{"compound": "W on Ti's site in amorphous TiB2", "system": "mean over sites", "method": "RPBE on r2SCAN geometries", "remark": "not checked against measurements; a learned potential made the glass; sites were chosen for an easy hop of the host's atom", "Em (hop into adjacent Ti vacancy) [eV]": 2.56}
{"compound": "substitutional Hf on the Ti site in amorphous Ti₃₅Al₁₅N₅₀", "system": "site-averaged", "method": "RPBE on r2SCAN geometries", "remark": "not checked against measurements; a learned potential made the glass; some hops don't start from their lowest state; sites were chosen for an easy hop of the host's atom", "Em (hop into adjacent Ti vacancy) [eV]": 0.57}
{"compound": "substitutional Sb on the Ti site in amorphous TiN", "system": "site-averaged", "method": "PBEsol on r2SCAN geometries", "remark": "not checked against measurements; a learned potential made the glass; sites were chosen for an easy hop of the host's atom", "Em (hop into adjacent Ti vacancy) [eV]": 0.41}
{"compound": "substitutional Re on the Ti site in amorphous TiB₂", "system": "site-averaged", "method": "PBEsol on r2SCAN geometries", "remark": "not checked against measurements; a learned potential made the glass; sites were chosen for an easy hop of the host's atom", "Em (hop into adjacent Ti vacancy) [eV]": 2.34}